First-principles data

With HSE06, we obtain for the O 1s core level of thortveitite-type In2Ge2O7 (space group C2/m) a binding energy from the valence band top of 526.83 eV.